{"formula": "product complex (PC) for the ligand exchange MoCl4(g) + AlI3(g) → MoCl3I(g) + AlClI2(g)", "case": "multiplicity = 3", "xc": "ωB97X-D3(BJ)", "length of the Mo–Cl bond that is cleaved in the reaction [Å]": 2.57, "Mo-Cl Mayer bond order (bond broken by the reaction)": 0.52, "length of the Al–I bond that is cleaved in the reaction [Å]": 4.39, "Al-I Mayer bond order (bond broken by the reaction)": 0.00, "r(Mo–I) for the bond made in the reaction [Å]": 2.53, "MBO of the Mo–I bond that forms in the reaction": 1.37}
{"formula": "homogeneous gas-phase protolytic reaction between MoOCl3 and CH3OH producing MoO(CH3O)Cl2 and HCl", "xc": "ωB97X-D3(BJ)", "Mo–Cl bond distance (reacting bond, first reactant) [Å]": 2.24, "Mayer bond order of the first reactant's reacting molybdenum–chlorine bond": 1.09, "atomic charge of Mo in the first reactant from Hirshfeld population analysis [e]": 0.76, "length of the hydrogen–oxygen bond that reacts in the second reactant [Å]": 0.96, "Mayer bond order in reactant 2 of the H–O bond involved in the reaction": 0.98}